Crystal; Symmetry; Case; Theory; Magnetization M [Bohr magnetons per atom]
Sc6CrIr5; Immm; at 1.5 GPa; MVS; 0.27
VTe2; Pa-3; -; r2SCAN+rVV10; 1.00